{"formula": "RuNiPtAl", "sg": "F-43m", "xc": "SOGGA", "density of states within about 0.2 eV of the Fermi level [states/eV per atom]": 1.433, "mean Fermi velocity [10⁵ m/s]": 1.646}
{"formula": "tetragonal vanadium manganese silicide VMn2Si", "sg": "P4/mmm", "case": "+3% (001) biaxial strain", "xc": "r2SCAN", "remark": "doubtful", "net moment [μB per atom]": 0.81}
{"formula": "tetragonal Sr-Mg-Pd-Hg compound SrMgPd2Hg", "sg": "I-4m2", "case": "fixed SrMgPd2Zn cell", "xc": "PBEsol", "density of states within about 0.2 eV of the Fermi level [states/eV per atom]": 0.360, "shear modulus (Hill average) [GPa]": 20.70, "Young's modulus (Hill average) [GPa]": 58.01, "elastic constant C11 [GPa]": 114.2, "elastic constant C12 [GPa]": 71.93, "elastic constant C13 [GPa]": 101.8}
{"formula": "triclinic SnSiGeO6", "sg": "P1", "xc": "PET-MAD-S 1.6 (machine-learned potential)", "volume [Å³ per atom]": 14.5}